Computed values

formula, symmetry, case, method, remark, result
Ti2ZrS, Cmcm, -, vdW-DF-cx, -, E_form -1.09 eV per atom
Co2Nb, P63/mmc, -1.5% uniaxial strain along [0001], HISS, -, density of electronic states g(E) within roughly 0.4 eV on either side of the Fermi level 0.376 states/eV per atom; spin polarization near EF 9.19 %; maximum local spin moment 2.104 μ_B
Pb3SSe2, P-3m1, -, r2SCAN, doubtful, conduction-band effective mass 0.15 m₀
VZr3C3N, R3m, -, PET-MAD-S 1.6 (machine-learned potential), -, bulk modulus B0 223 GPa